formula & theory & remark & thermodynamic threshold energy at 0 K [eV] \\
\hline
dissociative electron attachment to gas-phase PbH2 yielding H⁻ and PbH & r2SCAN-D4//ωB97X-D3(BJ) & not checked against measurements & 1.44 \\